Q: What does strained cells' levels (r2SCAN, without spin-orbit coupling) give for CsInSb4 (Pnma) (temperature: 600, bands: hse06, carriers: electrons, doping: 19)?
A: The electrons' deformation potential is 3.6 eV.

Q: What does r2SCAN+U give for Ni3O5Zn (Pbcm, orthorhombic)?
A: The formation energy is -1.1 eV/atom.

Task: estimate the r²SCAN result for the (110) surface of FeRuSi4 (Cmce) (no spin).
Answer: surface energy 1.7 J/m2

Q: What does Boltzmann equation in PET-MAD, on a structure that the potential relaxed and DFT didn't give for B6CuS2 (C2/c, monoclinic) (temperature: 300)?
A: The mean width of the phonons, as a share of their frequency, at 300 K by the Boltzmann equation in a learned potential is 3.33 %, the share of the lattice thermal conductivity that is tunnelling between modes at 300 K by the Boltzmann equation in a learned potential is 11.94 %, the share of the heat-carrying phonons' scattering that is by four-phonon collisions at 300 K by the Boltzmann equation in a learned potential is 7.6 % and the free path beyond which half of the heat is carried at 300 K by the Boltzmann equation in a learned potential is 7.8 nm.

Q: What does r2SCAN+U give for Ca5O24V6Zn4 (I4_122, tetragonal)?
A: The net magnetic moment is 0.0 μB/atom.

Q: What does r²SCAN give for F6MgSn (R-3, rhombohedral)?
A: The density is 3.98 g/cm³, the energy above competing phases is -94 meV/atom and the cohesive energy is 4.45 eV/atom.

Q: What does r2SCAN+rVV10, at 300 K with vibrations give for NbRhGe (F-43m)?
A: The volume at 300 K with vibrations by r2SCAN is 17.44 Å³ per atom.

Task: estimate the r²SCAN result for Ru2VSi (P4/mmm).
Answer: net magnetic moment 0.0 μB/atom

Q: What does r²SCAN give for AsC5NaO (R3m, rhombohedral)?
A: The electronic permittivity by r2SCAN is 4.18.

Q: What does r²SCAN give for Ba8Fe7GaO28Si4 (P2, monoclinic) (element: O)?
A: The mean screening shift of O 1s is 1.70 eV.

Q: What does r²SCAN give for ReAlSi (I4mm) (temperature: 300)?
A: The lattice thermal conductivity along c at 300 K by the Boltzmann equation in r2SCAN is 23.01 W/(m K).

Q: What does r2SCAN+rVV10 give for In2Se3Zr (P2_1/m, monoclinic)?
A: The shear modulus is 12 GPa and the Young's modulus is 30 GPa.

Task: estimate the r2SCAN+rVV10 result for Al2Bi3InMg6Te6 (P31m, trigonal).
Answer: volume 34 Å³/atom

Q: What does r2SCAN+rVV10 give for CdCs2Se4Si (C2/c, monoclinic)?
A: The volume is 33 Å³/atom.

Task: estimate the Meep, on r2SCAN+rVV10 with the gap of HSE06 result for SrBiO2I (Pnma) (gap: HSE06, wavelength: 193, period: 100, width: 30, height: 150).
Answer: wire-grid extinction ratio at 193 nm 37.7 dB and wire-grid transmittance at 193 nm 26 %

Q: What does r²SCAN give for SrGa2P2 (P2/m)?
A: The density is 4.29 g/cm³, the energy above competing phases is -12 meV/atom and the cohesive energy is 3.65 eV/atom.